Computed values

| compound | system | theory | remark | result |
|---|---|---|---|---|
| freestanding HfO2 membrane with (-111) faces and 6 cation layers, derived from the monoclinic P21/c polymorph | pristine surface, (2×1) cell | r²SCAN+rVV10 | not checked against measurements | ⟨q_Bader⟩ of cations in cation layer 1 (surface layer = 1, average of both faces) 2.62 e; ⟨q_Bader⟩ of cations in cation layer 2 (surface layer = 1, average of both faces) 2.66 e; ⟨q_Bader⟩ of cations in cation layer 3 (surface layer = 1, average of both faces) 2.66 e |
| a free-standing (110) film of 8 cation layers cut from polar orthorhombic (Pca21) Hf0.5Zr0.5O2 | polar axis c, Hf and Zr in alternate planes, with 3 × (O replaced by 2 F) on each face per 37 Å² cell | r²SCAN+rVV10 | not checked against measurements; it may have no barrier to the lower form; only metastable | ⟨q_Bader⟩ of cations in cation layer 1 (surface layer = 1, average of both faces) 2.73 e; ⟨q_Bader⟩ of cations in cation layer 2 (surface layer = 1, average of both faces) 2.71 e; ⟨q_Bader⟩ of cations in cation layer 3 (surface layer = 1, average of both faces) 2.69 e; ⟨q_Bader⟩ of cations in cation layer 4 (surface layer = 1, average of both faces) 2.67 e |
| freestanding (100)-oriented tetragonal ZrO2 (P42/nmc) thin film with a thickness of 8 cation layers | nitrogen incorporated at both surfaces, 1 × (2 N replacing 3 O) per side in each 37 Å² surface cell, axes of the 3.6 × 3.6 × 5.2 Å cell | r²SCAN+rVV10 | not checked against measurements; it may have no barrier to the lower form; only metastable | ⟨q_Bader⟩ of cations in cation layer 1 (surface layer = 1, average of both faces) 2.49 e; ⟨q_Bader⟩ of cations in cation layer 2 (surface layer = 1, average of both faces) 2.55 e; ⟨q_Bader⟩ of cations in cation layer 3 (surface layer = 1, average of both faces) 2.66 e; ⟨q_Bader⟩ of cations in cation layer 4 (surface layer = 1, average of both faces) 2.69 e |